GeZrO4 [Cmmm], under uniaxial strain of +1% in the [010] direction / rigid-ion Morse (force field) / total energy per atom referenced to zero strain: 1.911 meV atom⁻¹ / σ (uniaxial, tension positive): 5.471 GPa
TiZr3O8 [C222] / PBE (remark: without LO-TO splitting) / highest-frequency Γ mode without LO–TO splitting: 788 cm⁻¹
Sr2HfSnO6 [P4/mmm] / PBE / cell volume per atom: 14.1 Å^3/atom
InBN2 [R3m], pressurized to 4 GPa / PET-OMat-S (machine-learned potential) / minimum optical phonon frequency ω_min at the Γ point (imaginary modes negative): 178.8 cm⁻¹